Calculated properties

With PBEsol, we obtain for a sheet of BiSb3S2Te4 an average nearest-neighbor distance ⟨d$_{NN}$⟩ of 2.921 angstrom, a thickness t measured between outermost atomic centres of 6.870 angstrom, a unit cell dimension a of 4.139 angstrom, a b of 7.184 angstrom and an average distance from S to its 6 nearest neighbors of 2.913 angstrom. Calculations on the (11-20) surface of wurtzite CdO [P63mc] (7.3 Å film) with r²SCAN yield an average nearest-neighbor distance ⟨d$_{NN}$⟩ of 2.144 angstrom, a film thickness (nucleus to nucleus) of 5.567 angstrom and a minimum atomic pair distance r$_{min}$ of 2.119 angstrom. With PBE, we obtain for the (11$\bar{2}$0) face of rhombohedral ScTe$_2$Sb$_3$Se [R3m] (8.3 Å film) an average nearest-neighbor distance ⟨d$_{NN}$⟩ of 2.776 angstrom, a film thickness (nucleus to nucleus) of 9.109 angstrom and a minimum atomic pair distance r$_{min}$ of 2.632 angstrom. With PBE, we obtain for the (010) surface of MnP-type PdGe [Pnma] (5.4 Å film) an average nearest-neighbor distance ⟨d$_{NN}$⟩ of 2.491 angstrom, a film thickness (nucleus to nucleus) of 3.401 angstrom and a minimum atomic pair distance r$_{min}$ of 2.489 angstrom.